r2SCAN+SOC gives CrMn2Ru (P4/mmm) an orbital moments (spins along c, Cr) of -0.005 μB, an orbital moments (spins along c, Mn) of 0.016 μB, an orbital moments (spins along a, Cr) of -0.010 μB and an orbital moments (spins along a, Mn) of 0.017 μB.
r2SCAN+SOC predicts that NiPd2Pt2 (R-3m) has an orbital moments (spins along c, Ni) of 0.044 μB, an orbital moments (spins along c, Pd) of 0.041 μB, an orbital moments (spins along c, Pt) of 0.053 μB, an orbital moments (spins along a, Ni) of 0.000 μB, an orbital moments (spins along a, Pd) of 0.027 μB and an orbital moments (spins along a, Pt) of 0.085 μB.
r2SCAN+SOC gives Pt₂Ni₈Sb (C2/m) an orbital moments (spins along [1 0 0.54], Pt) of 0.078 μB and an orbital moments (spins along [0.02 0 1], Pt) of 0.081 μB.
r2SCAN+SOC predicts that Eu2H3Cl (P-3m1) has an orbital moments (spins along c, Eu) of -0.038 μB.
r2SCAN+SOC gives Ti₂Zr₃Sb₃ (P6₃/mcm) an orbital moments (spins along c, Ti) of -0.014 μB and an orbital moments (spins along a, Ti) of -0.011 μB.
r2SCAN+SOC gives AuPd₆Fe₅ (Immm) an orbital moments (spins along b, Au) of 0.038 μB.
r2SCAN+SOC gives Cu₂EuSiS₄ (I-42m) an orbital moments (spins along c, Eu) of -0.019 μB and an orbital moments (spins along [110], Eu) of -0.027 μB.
r2SCAN+SOC gives Tl2MnCrS4 (Fddd) an orbital moments (spins along b, Mn) of 0.008 μB, an orbital moments (spins along b, Cr) of -0.011 μB and an orbital moments (spins along c, Mn) of 0.010 μB.
r2SCAN+SOC predicts that RuCr₃ (P4/mmm) has an orbital moments (spins along c, Ru) of 0.067 μB and an orbital moments (spins along a, Ru) of 0.084 μB.
r2SCAN+SOC gives Pt₂IrNi (R3m) an orbital moments (spins along c, Ni) of 0.045 μB and an orbital moments (spins along a, Ni) of 0.013 μB.
r2SCAN+SOC gives Rh₂MnMg (P4/mmm) an orbital moments (spins along c, Mn) of 0.021 μB, an orbital moments (spins along c, Rh) of 0.010 μB, an orbital moments (spins along [1 −1 0], Mn) of 0.019 μB and an orbital moments (spins along [1 −1 0], Rh) of 0.004 μB.
r2SCAN+SOC predicts that WNi₂Se₄ (I-42m) has an orbital moments (spins along c, Se) of 0.001 μB and an orbital moments (spins along a, Se) of 0.002 μB.